{"compound": "SnZr2STe4Se", "space_group": "Cm", "method": "PBEsol", "density of electronic states g(E) within roughly 0.4 eV on either side of the Fermi level [states/eV per atom]": 0.461, "isotropic shear modulus μ (Hill approximation) [GPa]": 12.02, "E_Hill [GPa]": 31.17, "Γ-point frequency of the computational cell's topmost phonon branch [1/cm]": 290.1, "polycrystalline Poisson's ratio ν (Hill average)": 0.297, "longitudinal acoustic velocity (polycrystalline average) [km/s]": 2.615}